Calculated properties

Within DFT (r2SCAN), YScZr₂Sb₂ in I4mm is found to have a real dielectric function ε_1(633 nm) of 1.8 and an Im(ε) at 633 nm of 14.

MnAu₄Sn in P4/mmm was studied in DFT (r2SCAN), where its maximum spin moment within an atomic sphere equals 4.27 μB.